DFT results

YLiTe2 (space group P-3m1, trigonal); r2SCAN+rVV10; formation energy -1.5 eV per atom
Al2MgTe4 (space group R3m, rhombohedral); vdW-DF3-opt2; formation energy -0.5 eV per atom
PbO2 (space group P-3m1); rev-vdW-DF2; formation energy -0.8 eV per atom; vs measured: PbO2 (tetragonal, P42/mnm): formation enthalpy = -277.4 kJ/mol (298 K)
Sc5C2O3 (space group I4/mmm, tetragonal); r²SCAN; formation energy -2.3 eV per atom
SrBe2N2 (space group P-3m1); r²SCAN; formation energy -0.9 eV per atom
KNaThP2 (space group P-3m1); r2SCAN+rVV10; formation energy -0.9 eV per atom
AlB2-type niobium diboride (space group P6/mmm, hexagonal); r²SCAN; formation energy -0.8 eV per atom; vs measured: formation enthalpy = -60 kcal/mol (298 K)
cesium hexafluoroaurate(V) (space group R-3, rhombohedral); r²SCAN; formation energy -1.7 eV per atom
zirconium(IV) molybdate (space group P-3m1, trigonal); r2SCAN+rVV10; formation energy -2.5 eV per atom
Y2PI2 (space group P-3m1, trigonal); vdW-DF3-opt2; formation energy -1.6 eV per atom
barium metatantalate (space group P4/mmm, tetragonal); r2SCAN+rVV10; formation energy -3.3 eV per atom
T2-W5SiB2; r²SCAN; formation energy -0.3 eV per atom
Pb2TlBrCl6 (space group P21/m, monoclinic); r2SCAN+rVV10; formation energy -1.2 eV per atom
Al2ScTe4 (space group R-3m, rhombohedral); r2SCAN+rVV10; formation energy -0.7 eV per atom
CuNbF6 (space group P312); r²SCAN; formation energy -2.8 eV per atom
Lu2SiI2 (space group R-3m, rhombohedral); r2SCAN+rVV10; formation energy -1.2 eV per atom